r2SCAN with spin–orbit coupling predicts that electrons in CuZn2GaS4 (space group I-42m) has a Seebeck coefficient at 600 K (doping 1e+18 per cm³) of -375 μV/K, a Seebeck coefficient at 600 K (doping 1e+19 per cm³) of -189 μV/K and a Seebeck coefficient at 600 K (doping 1e+20 per cm³) of -61 μV/K.
r2SCAN with spin–orbit coupling gives electrons in Ba2BiAlO6 (space group Fm-3m) (remark: The undoped crystal's own electrons and holes change the coefficient by 10 μV/K or more up to 10¹⁸ per cm³ at 600 K and up to 10¹⁹ at 900 K, and the second set's often at heavier doping and lower temperature too. Those values hang on the gap, and on giving electrons and holes the same relaxation time. r2SCAN usually makes a gap too narrow. HSE06 gives these bands a gap of 1.24 eV) a Seebeck coefficient at 600 K (doping 1e+18 per cm³) of -182 μV/K, a Seebeck coefficient at 600 K (doping 1e+19 per cm³) of -154 μV/K and a Seebeck coefficient at 600 K (doping 1e+20 per cm³) of -55 μV/K.
r2SCAN with spin–orbit coupling predicts that valence-band holes in half-Heusler VCoSn (remark: The undoped crystal's own electrons and holes change the coefficient by 10 μV/K or more up to 10¹⁸ per cm³ at 600 K and up to 10¹⁹ at 900 K, and the second set's often at heavier doping and lower temperature too. Those values hang on the gap, and on giving electrons and holes the same relaxation time) has a Seebeck coefficient at 600 K (doping 1e+18 per cm³) of 791 μV/K, a Seebeck coefficient at 600 K (doping 1e+19 per cm³) of 656 μV/K, a Seebeck coefficient at 600 K (doping 1e+20 per cm³) of 459 μV/K and a Seebeck coefficient at 600 K (doping 1e+21 per cm³) of 266 μV/K.
r2SCAN with spin–orbit coupling gives electrons in MgCd4O5 (space group I-4) (remark: The undoped crystal's own electrons and holes change the coefficient by 10 μV/K or more up to 10¹⁸ per cm³ at 900 K, and the second set's often at heavier doping and lower temperature too. Those values hang on the gap, and on giving electrons and holes the same relaxation time. r2SCAN usually makes a gap too narrow. HSE06 gives these bands a gap of 1.62 eV) a Seebeck coefficient at 600 K (doping 1e+18 per cm³) of -353 μV/K, a Seebeck coefficient at 600 K (doping 1e+19 per cm³) of -173 μV/K and a Seebeck coefficient at 600 K (doping 1e+20 per cm³) of -60 μV/K.
HSE06 with spin–orbit coupling gives holes in GeOF2 (space group Pnna) (remark: The holes are so heavy that they may hop rather than move in bands, which the calculation assumes) a Seebeck coefficient at 600 K (doping 1e+18 per cm³) of 876 μV/K, a Seebeck coefficient at 600 K (doping 1e+19 per cm³) of 678 μV/K, a Seebeck coefficient at 600 K (doping 1e+20 per cm³) of 479 μV/K and a Seebeck coefficient at 600 K (doping 1e+21 per cm³) of 280 μV/K.
r2SCAN with spin–orbit coupling gives valence-band holes in Ag2InF5 (space group #63) (remark: The undoped crystal's own electrons and holes change the coefficient by 10 μV/K or more up to 10¹⁸ per cm³ at 900 K, and the second set's often at heavier doping and lower temperature too. Those values hang on the gap, and on giving electrons and holes the same relaxation time. r2SCAN usually makes a gap too narrow. HSE06 gives these bands a gap of 2.94 eV; The holes are so heavy that they may hop rather than move in bands, which the calculation assumes) a Seebeck coefficient at 600 K (doping 1e+18 per cm³) of 781 μV/K, a Seebeck coefficient at 600 K (doping 1e+19 per cm³) of 583 μV/K, a Seebeck coefficient at 600 K (doping 1e+20 per cm³) of 384 μV/K and a Seebeck coefficient at 600 K (doping 1e+21 per cm³) of 183 μV/K.
HSE06 with spin–orbit coupling gives electrons in Sc3TlC (space group Pm-3m) a Seebeck coefficient at 600 K (doping 1e+18 per cm³) of -11 μV/K, a Seebeck coefficient at 600 K (doping 1e+19 per cm³) of -16 μV/K, a Seebeck coefficient at 600 K (doping 1e+20 per cm³) of -59 μV/K and a Seebeck coefficient at 600 K (doping 1e+21 per cm³) of -83 μV/K.
HSE06 with spin–orbit coupling predicts that valence-band holes in GaSiO3 (space group #162) has a Seebeck coefficient at 600 K (doping 1e+18 per cm³) of 573 μV/K, a Seebeck coefficient at 600 K (doping 1e+19 per cm³) of 376 μV/K, a Seebeck coefficient at 600 K (doping 1e+20 per cm³) of 194 μV/K and a Seebeck coefficient at 600 K (doping 1e+21 per cm³) of 98 μV/K.
HSE06 with spin–orbit coupling predicts that electrons in hexagonal diamond Si (space group P63/mmc) has a Seebeck coefficient at 600 K (doping 1e+18 per cm³) of -604 μV/K, a Seebeck coefficient at 600 K (doping 1e+19 per cm³) of -407 μV/K, a Seebeck coefficient at 600 K (doping 1e+20 per cm³) of -221 μV/K and a Seebeck coefficient at 600 K (doping 1e+21 per cm³) of -95 μV/K.
r2SCAN with spin–orbit coupling gives conduction electrons in NaTi2(PO4)3 (space group #167) (remark: The electrons are so heavy that they may hop rather than move in bands, which the calculation assumes) a Seebeck coefficient at 600 K (doping 1e+18 per cm³) of -845 μV/K, a Seebeck coefficient at 600 K (doping 1e+19 per cm³) of -647 μV/K, a Seebeck coefficient at 600 K (doping 1e+20 per cm³) of -449 μV/K and a Seebeck coefficient at 600 K (doping 1e+21 per cm³) of -254 μV/K.
r2SCAN with spin–orbit coupling predicts that holes in CuAlSiSe4 (space group I-4) has a Seebeck coefficient at 600 K (doping 1e+18 per cm³) of 811 μV/K, a Seebeck coefficient at 600 K (doping 1e+19 per cm³) of 612 μV/K, a Seebeck coefficient at 600 K (doping 1e+20 per cm³) of 414 μV/K and a Seebeck coefficient at 600 K (doping 1e+21 per cm³) of 214 μV/K.
HSE06 with spin–orbit coupling predicts that valence-band holes in MgSiP2 (space group #33) has a Seebeck coefficient at 600 K (doping 1e+18 per cm³) of 578 μV/K, a Seebeck coefficient at 600 K (doping 1e+19 per cm³) of 382 μV/K, a Seebeck coefficient at 600 K (doping 1e+20 per cm³) of 209 μV/K and a Seebeck coefficient at 600 K (doping 1e+21 per cm³) of 119 μV/K.